DFT results

Formula; Symmetry; Theory; Result
K2MgZrS4; P2/m; PET-MAD-S 1.6 (machine-learned potential); "shear modulus (Hill average) 31.33 GPa; Young's modulus (Hill average) 77.89 GPa; Poisson's ratio (Hill average) 0.243; longitudinal speed of sound in a polycrystal 5.641 km/s; transverse speed of sound in a polycrystal 3.286 km/s; elastic Debye temperature 381.4 K"
ScBiSe2Cl2; Cm; rVV10; "shear modulus (Hill average) 13.57 GPa; Young's modulus (Hill average) 34.54 GPa; highest zone-centre vibration of the computed cell 284.5 cm⁻¹; energy of mixing from BiSeCl and ScSeCl in the P63mc structure -15.37 meV/atom; Poisson's ratio (Hill average) 0.273; hole mass (harmonic mean over directions) 2.215 m_e"
monoclinic Ba₂Br₂HgO₂; C2/m, monoclinic; SevenNet-l3i5+D3(BJ) (machine-learned potential); "shear modulus (Hill average) 14.38 GPa; Young's modulus (Hill average) 38.24 GPa; Poisson's ratio (Hill average) 0.330; longitudinal speed of sound in a polycrystal 3.098 km/s; transverse speed of sound in a polycrystal 1.560 km/s; elastic Debye temperature 174.1 K"
orthorhombic Al₄Au₄Hf₃Zr; Imm2, orthorhombic; MACE-MPA-0 (machine-learned potential); "shear modulus (Hill average) 59.29 GPa; Young's modulus (Hill average) 154.8 GPa; highest zone-centre vibration of the computed cell 336.8 cm⁻¹; energy of mixing from ZrAuAl and HfAuAl in the P-6m2 structure -1.839 meV/atom; Poisson's ratio (Hill average) 0.305; longitudinal speed of sound in a polycrystal 4.290 km/s"
tetragonal GaMg₂Sn; I4/mmm, tetragonal; PET-MAD-S 1.6 (machine-learned potential); "shear modulus (Hill average) 16.01 GPa; Young's modulus (Hill average) 43.20 GPa; elastic constant C11 66.69 GPa; elastic constant C12 38.30 GPa; elastic constant C13 31.52 GPa; elastic constant C33 97.34 GPa"
AgSbS; Pmn21; PET-OMat-S (machine-learned potential); "shear modulus (Hill average) 10.73 GPa; Young's modulus (Hill average) 30.26 GPa; Poisson's ratio (Hill average) 0.410; longitudinal speed of sound in a polycrystal 3.390 km/s; transverse speed of sound in a polycrystal 1.326 km/s; elastic Debye temperature 155.8 K"
triclinic CdMg₂Se₄Te₂Zn₃; P1, triclinic; r²SCAN; "shear modulus (Hill average) 20.70 GPa; Young's modulus (Hill average) 54.79 GPa; highest zone-centre vibration of the computed cell 289.4 cm⁻¹; energy of mixing from MgZn2Se2Te and MgCd2Se2Te in the Cm structure 0.365 meV/atom; Poisson's ratio (Hill average) 0.324; longitudinal speed of sound in a polycrystal 4.077 km/s"
trigonal Cd₂HgTe₆Zn₃; P3m1, trigonal; PET-OMat-S (machine-learned potential); "shear modulus (Hill average) 16.13 GPa; Young's modulus (Hill average) 42.20 GPa; elastic constant C11 60.46 GPa; elastic constant C12 24.77 GPa; elastic constant C13 22.31 GPa; elastic constant C33 70.96 GPa"
triclinic AgCuGa₂Se₂Te₂; P1, triclinic; GGA-PBEsol; "shear modulus (Hill average) 22.88 GPa; Young's modulus (Hill average) 60.70 GPa; Poisson's ratio (Hill average) 0.327; longitudinal speed of sound in a polycrystal 3.878 km/s; transverse speed of sound in a polycrystal 1.968 km/s"
monoclinic Cl₄Cs₂InTl; P2/m, monoclinic; PET-OMat-S (machine-learned potential); "shear modulus (Hill average) 6.31 GPa; Young's modulus (Hill average) 16.54 GPa; Poisson's ratio (Hill average) 0.310; longitudinal speed of sound in a polycrystal 2.436 km/s; transverse speed of sound in a polycrystal 1.278 km/s; elastic Debye temperature 125.5 K"
tetragonal CMgNiRh₂; P4/mmm, tetragonal; MACE-MPA-0 (machine-learned potential); "shear modulus (Hill average) 71.21 GPa; Young's modulus (Hill average) 187.5 GPa; elastic constant C11 306.6 GPa; elastic constant C12 120.0 GPa; elastic constant C13 100.9 GPa; elastic constant C33 279.3 GPa"
tetragonal NiPd₅; P4/mmm, tetragonal; PET-OMat-S (machine-learned potential); "shear modulus (Hill average) 49.52 GPa; Young's modulus (Hill average) 134.9 GPa; elastic constant C11 241.6 GPa; elastic constant C12 103.4 GPa; elastic constant C13 148.3 GPa; elastic constant C33 189.2 GPa"
rhombohedral InS₂Sc; R3m, rhombohedral; GGA-PBEsol; "shear modulus (Hill average) 29.67 GPa; Young's modulus (Hill average) 75.02 GPa; elastic constant C11 92.91 GPa; elastic constant C12 29.04 GPa; elastic constant C13 29.25 GPa; elastic constant C33 118.8 GPa"
orthorhombic CGe₈Si; Imm2, orthorhombic; PET-OMAD-S (machine-learned potential); "shear modulus (Hill average) 45.85 GPa; Young's modulus (Hill average) 115.4 GPa; Poisson's ratio (Hill average) 0.258; Vickers hardness (empirical estimate) 6.923 GPa; longitudinal speed of sound in a polycrystal 5.216 km/s; transverse speed of sound in a polycrystal 2.978 km/s"
orthorhombic FIOSn₂; Cmme, orthorhombic; SevenNet-l3i5+D3(BJ) (machine-learned potential); "shear modulus (Hill average) 16.42 GPa; Young's modulus (Hill average) 42.63 GPa; highest zone-centre vibration of the computed cell 334.0 cm⁻¹; Poisson's ratio (Hill average) 0.298; longitudinal speed of sound in a polycrystal 3.051 km/s; transverse speed of sound in a polycrystal 1.636 km/s"
ZrCuAg2; I-4m2; PET-OMAD-S (machine-learned potential); "shear modulus (Hill average) 24.15 GPa; Young's modulus (Hill average) 68.02 GPa; elastic constant C11 184.5 GPa; elastic constant C12 65.55 GPa; elastic constant C13 120.4 GPa; elastic constant C33 130.4 GPa"
orthorhombic BrH₃K₄; Pmmm, orthorhombic; GGA-PBEsol; "shear modulus (Hill average) 9.46 GPa; Young's modulus (Hill average) 23.37 GPa; highest zone-centre vibration of the computed cell 653.6 cm⁻¹; Poisson's ratio (Hill average) 0.235; longitudinal speed of sound in a polycrystal 3.817 km/s; transverse speed of sound in a polycrystal 2.247 km/s"
rhombohedral Al₃CrGa; R3̄m, rhombohedral; SevenNet-0 (machine-learned potential); "shear modulus (Hill average) 49.36 GPa; Young's modulus (Hill average) 129.1 GPa; highest zone-centre vibration of the computed cell 429.2 cm⁻¹; Poisson's ratio (Hill average) 0.308; longitudinal speed of sound in a polycrystal 6.860 km/s; transverse speed of sound in a polycrystal 3.616 km/s"
hexagonal GeMg₄Pd₂Sn; P6̄m2, hexagonal; PET-MAD-S 1.6 (machine-learned potential); "shear modulus (Hill average) 34.53 GPa; Young's modulus (Hill average) 89.59 GPa; elastic constant C11 140.4 GPa; elastic constant C12 81.68 GPa; elastic constant C13 29.96 GPa; elastic constant C33 116.3 GPa"
monoclinic Al₃CdInO₈Zn; Cm, monoclinic; GGA-PBEsol; "shear modulus (Hill average) 59.94 GPa; Young's modulus (Hill average) 161.2 GPa; highest zone-centre vibration of the computed cell 757.3 cm⁻¹; energy of mixing from CdZnIn4O8 and CdZnAl4O8 in the R3m structure 52.28 meV/atom; Poisson's ratio (Hill average) 0.345; longitudinal speed of sound in a polycrystal 6.797 km/s"
Cs3SO4F; P-43m; SevenNet-0 (machine-learned potential); "shear modulus (Hill average) 10.48 GPa; Young's modulus (Hill average) 27.40 GPa; elastic constant C11 36.94 GPa; elastic constant C12 16.98 GPa; elastic constant C44 10.84 GPa; Poisson's ratio (Hill average) 0.307"
CdAlAsSe; R3m; PET-OMAD-S (machine-learned potential); "shear modulus (Hill average) 25.36 GPa; Young's modulus (Hill average) 66.50 GPa; elastic constant C11 94.40 GPa; elastic constant C12 39.54 GPa; elastic constant C13 36.94 GPa; elastic constant C33 114.1 GPa"
orthorhombic Hg₂MgTe₃; Cmc2₁, orthorhombic; MACE-MPA-0 (machine-learned potential); "shear modulus (Hill average) 13.29 GPa; Young's modulus (Hill average) 35.29 GPa; Poisson's ratio (Hill average) 0.328; longitudinal speed of sound in a polycrystal 2.900 km/s; transverse speed of sound in a polycrystal 1.467 km/s; elastic Debye temperature 148.0 K"
trigonal Pt₂SnZn₂; P3̄m1, trigonal; SevenNet-0 (machine-learned potential); "shear modulus (Hill average) 17.72 GPa; Young's modulus (Hill average) 50.66 GPa; elastic constant C11 145.5 GPa; elastic constant C12 104.4 GPa; elastic constant C13 105.0 GPa; elastic constant C33 151.2 GPa"